{"compound": "CH3CH(ads) → CH3C(ads) + H(ads) on the Mo(111) surface", "method": "r2SCAN+rVV10//rev-vdW-DF2", "remark": "the same calculation in rev-vdW-DF2 missed its lab check", "activation barrier from the adsorbed reactant [eV]": 0.16}
{"compound": "the reaction C2H5* → C2H4* + H* on Al-terminated θ-CuAl2(001)", "method": "RPBE//rev-vdW-DF2", "activation barrier from the adsorbed reactant [eV]": 1.34}
{"compound": "breakdown of H2 already adsorbed on mixed aluminum/nickel-terminated NiAl(110) into 2 adsorbed hydrogen atoms", "method": "rev-vdW-DF2", "remark": "this method missed its lab check; DFT didn't follow the whole path", "activation barrier from the adsorbed reactant [eV]": 0.21, "energy of the transition state relative to the gas-phase reactant [eV]": 0.17}
{"compound": "scission of surface-bound CH2NH into surface-bound CH2 and NH on the Co/Si termination of CoSi(100)", "method": "rev-vdW-DF2", "remark": "this method missed its lab check", "activation barrier from the adsorbed reactant [eV]": 1.44, "energy of the transition state relative to the gas-phase reactant [eV]": -0.55}
{"compound": "the reaction AlCpCl* → Al(Cp)* + Cl* on Al-terminated Al3Ta(110)", "method": "rev-vdW-DF2", "remark": "this method missed its lab check; the top lies below the separated reactants or products", "activation barrier from the adsorbed reactant [eV]": 0.32}
{"compound": "breakdown of Ru(CH2CHCHCH2)(CO)3 already adsorbed on ruthenium (0001) into Ru(CH2CHCHCH2)(CO)2* and CO*", "method": "r2SCAN+rVV10//rev-vdW-DF2", "remark": "the same calculation in rev-vdW-DF2 missed its lab check", "activation barrier from the adsorbed reactant [eV]": 0.76, "energy of the transition state relative to the gas-phase reactant [eV]": -4.12}
{"compound": "the reaction RhCl(CO)2* → Rh(CO)2* + Cl* on Rh(111) precovered with 3.0 Cl per nm²", "system": "1.01 nm² cell", "method": "optB88-vdW//rev-vdW-DF2", "remark": "the same calculation in rev-vdW-DF2 missed its lab check on clean surfaces' barriers", "activation barrier from the adsorbed reactant [eV]": 0.44, "energy of the transition state relative to the gas-phase reactant [eV]": -3.00, "energy of the transition state less that on the clean surface, both relative to the gas [eV]": 0.30}
{"compound": "SiCl3I* → SiCl3* + I* on the Si-terminated NiSi2(111) surface", "method": "RPBE//rev-vdW-DF2", "remark": "the reactant is unbound in this method, so this means little", "activation barrier from the adsorbed reactant [eV]": 0.72}
{"compound": "CH3C(CH)(CH3)NH2(ads) → CH3C(C)(CH3)NH2(ads) + H(ads) on the Ni(111) surface", "method": "RPBE//rev-vdW-DF2", "activation barrier from the adsorbed reactant [eV]": 0.43}
{"compound": "Ta(HBr)(NH2)* dissociation into Ta(NH2)* + HBr* on the nitrogen-terminated (10-11) surface of ε-TaN", "method": "rev-vdW-DF2", "remark": "this method missed its lab check", "activation barrier from the adsorbed reactant [eV]": 0.48}
{"compound": "SiHN(CH3)2(ads) → SiN(CH3)2(ads) + H(ads) on NiSi(111) with mixed Ni/Si termination", "method": "optB88-vdW//rev-vdW-DF2", "remark": "the same calculation in rev-vdW-DF2 missed its lab check", "activation barrier from the adsorbed reactant [eV]": 0.78}
{"compound": "the reaction BH2Br* → BHBr* + H* on W(110)", "method": "RPBE//rev-vdW-DF2", "activation barrier from the adsorbed reactant [eV]": 0.45, "energy of the transition state relative to the gas-phase reactant [eV]": -1.86}
{"compound": "the reaction TiF2* → TiF* + F* on Si-terminated C49-TiSi2(021) (axes a < c < b)", "method": "optB88-vdW//rev-vdW-DF2", "remark": "the same calculation in rev-vdW-DF2 missed its lab check; the surface itself rearranges", "activation barrier from the adsorbed reactant [eV]": 0.65}
{"compound": "breakdown of CH2CHCH already adsorbed on copper (111) into C2H2* and CH2*", "method": "rev-vdW-DF2", "remark": "this method missed its lab check", "activation barrier from the adsorbed reactant [eV]": 1.49}
{"compound": "elementary step Al(N(CH3)2)F* → N(CH3)2* + AlF* over RhAl(110) (Al/Rh-terminated)", "method": "RPBE//rev-vdW-DF2", "activation barrier from the adsorbed reactant [eV]": 0.80}
{"compound": "elementary step cyclo[C(CH3)CH2CH2CH2CH2]* → cyclo[C(CH3)CH2CH2CH2CH]* + H* on the Al/Sc-terminated Al3Sc(111) surface", "method": "optB88-vdW//rev-vdW-DF2", "remark": "the same calculation in rev-vdW-DF2 missed its lab check", "activation barrier from the adsorbed reactant [eV]": 0.54}
{"compound": "reaction Ni(CH2CCH2)(Cp)* → Ni(Cp)* + CH2CCH2* on Ni-terminated δ-Ni2Si(100) (axes b < a < c)", "method": "RPBE//rev-vdW-DF2", "activation barrier from the adsorbed reactant [eV]": 0.32}
{"compound": "reaction Al(C2H5)Cl2* → AlCl2* + C2H5* on Al-terminated γ-TiAl(110)", "method": "optB88-vdW//rev-vdW-DF2", "remark": "the same calculation in rev-vdW-DF2 missed its lab check; only an estimate, as no saddle converged", "activation barrier from the adsorbed reactant [eV]": 0.36, "energy of the transition state relative to the gas-phase reactant [eV]": -1.45}
{"compound": "CH3CH2CHC(ads) → CH3CHCHC(ads) + H(ads) on IrAl(110) with mixed Al/Ir termination", "method": "r2SCAN+rVV10//rev-vdW-DF2", "remark": "the same calculation in rev-vdW-DF2 missed its lab check", "activation barrier from the adsorbed reactant [eV]": 0.60}
{"compound": "MoO2Cl(ads) → MoO2(ads) + Cl(ads) on tetragonal MoSi2(110) (Mo/Si termination)", "method": "RPBE//rev-vdW-DF2", "remark": "the barrier may be too low, as DFT didn't follow the whole path; the saddle is mainly another motion than the bond's breaking", "activation barrier from the adsorbed reactant [eV]": 0.87}
{"compound": "the reaction cyclo[C(CF3)CHC(CF3)OSiHO]* → SiHOC(CF3)(CHC(CF3)(O))* on Ir(211)", "method": "r2SCAN+rVV10//rev-vdW-DF2", "remark": "the same calculation in rev-vdW-DF2 missed its lab check", "activation barrier from the adsorbed reactant [eV]": 0.69}
{"compound": "elementary step SiH2CH2CHCH2* + * → CH2CHCH2* + SiH2* on Si-terminated CoSi2(111)", "method": "optB88-vdW//rev-vdW-DF2", "remark": "the same calculation in rev-vdW-DF2 missed its lab check", "activation barrier from the adsorbed reactant [eV]": 0.25}
{"compound": "CHNH2(ads) → CNH2(ads) + H(ads) on Ti5Si3(0001) with mixed Si/Ti termination", "method": "rev-vdW-DF2", "remark": "this method missed its lab check; the program warned about an electronic state", "activation barrier from the adsorbed reactant [eV]": 0.74}
{"compound": "bond cleavage in MoO(NH)* yielding Mo(NH)* and O* on the Mo/N-terminated (001) facet of β-phase Mo2N", "method": "RPBE//rev-vdW-DF2", "remark": "the saddle has no imaginary mode on a rigid slab", "activation barrier from the adsorbed reactant [eV]": 2.33}